First-principles data

| Crystal | Case | Functional | Remark | Largest deviation of a cell angle from 90° [degrees] |
|---|---|---|---|---|
| anatase-type TiO2 containing 1 oxygen vacancy and 2 Ti-site Er for every 8 formula units | relaxed to zero stress, lowest-energy configuration sampled, SG P1, axes as in ideal anatase, a ≤ b | PBEsol | not checked against measurements; the anatase cell is probably only metastable | 15.8 |